Calculated properties

We ran r2SCAN+rVV10 on a C atom (bonded to 2 H, C and Al; one of 2 alike) of intact adsorbed AlEt3 on bare monoclinic HfO2(001) (coverage 0.95 per nm²) (remark: the surface is metastable, as it has a lower form; at best metastable, as a reacted form is lower) and found that its bonded C–H distance is 1.10 Å, its r(C-C) is 1.53 Å, its bonded C–Al distance is 1.97 Å and its height above the topmost non-hydrogen atom of the adsorbate-free surface is 2.8 Å.